| Formula | Space group | System | Theory | Result |
|---|---|---|---|---|
| Cr3S4 | R-3 | at 2 GPa | rSCAN | DOS within ~0.4 eV of EF 0.623 states/eV per atom |
| ordered InGaSn0.5Ge0.5Se3 | Amm2 | +2.25% biaxial strain in the (001) plane, other dimensions held | DFT (PBEsol) | DOS within ~0.4 eV of EF 0.404 states/eV per atom; ⟨σ∥⟩ (tension positive) 2.816 GPa |
| TiMo2TaS8 | P-6m2 | -0.8% uniaxial strain along [1-100] | r2SCAN+D3(BJ) | DOS within ~0.4 eV of EF 0.286 states/eV per atom; strain energy per atom 0.761 meV/atom; longitudinal stress in uniaxial tension (+) or compression (−) -1.491 GPa |
| SnSi7C3Ge5 | R3m | - | r2SCAN+rVV10 | DOS within ~0.4 eV of EF 0.093 states/eV per atom |
| Zr4Ni5Ag3Sn4 | P-43m | - | PBEsol+SOC | DOS within ~0.4 eV of EF 0.388 states/eV per atom |
| TaNb2Al12 | Cm | - | r2SCAN meta-GGA | DOS within ~0.4 eV of EF 0.386 states/eV per atom |
| ordered Hf0.5Zr0.5Pd6In | I4/mmm | - | r2SCAN meta-GGA | DOS within ~0.4 eV of EF 0.365 states/eV per atom; Voigt–Reuss–Hill shear modulus 70.77 GPa; VRH-averaged elastic modulus E 186.8 GPa; c11 280.1 GPa; c12 99.77 GPa; c13 139.7 GPa |
| Hf2CoIn | P4/mmm | spins alternating (100) planes | HISS | DOS within ~0.4 eV of EF 0.549 states/eV per atom; maximum local spin moment 1.739 Bohr magnetons |